First-principles data

BiLi6KO6 in No. 166 (uniaxial strain ∥ [1-100]: +1.5%, transverse dimensions constant) was studied in DFT-PBE, where its static relative permittivity equals 11.